Simulation summary

DFT-PBEsol predicts that tetragonal Bi2AsSeCl (space group I-4m2) has a density of states within about 0.2 eV of the Fermi level of 0.117 states/eV per atom.